First-principles data

GW (G0W0 from PBE) run on MgTiO3 (magnesium metatitanate) (space group R3m) finished: calculated energy band gap = 3.32 eV; vs expt.: MgTiO3 (geikielite, R-3): band gap = 3.7 eV
HSEsol run on Fe3SO6 (space group R3), under 15 GPa finished: calculated energy band gap = 0.00 eV
RPBE run on Ti3AlN (space group Pm-3m) finished: calculated energy band gap = 0.00 eV
SCAN run on Pb2ZrTiO6 (space group P4mm) finished: calculated energy band gap = 2.78 eV